We ran r2SCAN+SOC on hexagonal Nb4VC2N3 (P-6m2) and found that its ΔE_f is -0.89 eV atom⁻¹.

We ran PBEsol on monoclinic BaSr2CaS4 (P2/m) and found that its hole effective mass (harmonic mean over directions) is 0.575 m_e, its G_VRH is 32.57 GPa, its Hill-averaged Young's modulus is 81.04 GPa, its largest normal-mode wavenumber at the simulation cell's Brillouin-zone center is 261.5 cm⁻¹, its VRH Poisson's ratio is 0.244 and its polycrystalline P-wave velocity is 5.092 km s⁻¹.

We ran HSE06 on tetragonal Ba2CaAl (P4mm) and found that its DOS within ~0.2 eV of E_F is 1.017 states/eV per atom, its average electron speed at the Fermi level is 2.761 10⁵ m/s, its G_VRH is 8.58 GPa, its Hill-averaged Young's modulus is 21.44 GPa, its elastic modulus C11 is 27.37 GPa and its elastic modulus C12 is 6.62 GPa.

When rhombohedral ScAlO3 (R32) is calculated with optB88-vdW, the effective mass of electrons is 1.95 m_e.

When RbLaPbF6 (P3) is calculated with TASK, the hole effective mass (harmonic mean over directions) is 4.781 m_e.

We ran HSEsol on tetragonal MgYZn2Ga (I-4m2) and found that its theoretical E_g is 0.00 eV.

We ran GW (G₀W₀@PBE) on wurtzite CdSe (P63mc) (-1.5% biaxial strain in the (0001) plane) and found that its theoretical E_g is 1.28 eV. Experimentally, unstrained CdSe (P63mc) has a band gap of 1.7 eV (300 K).

When triclinic K2Sn2Se5O (P1) is calculated with r2SCAN, the ΔE_f is -0.84 eV atom⁻¹.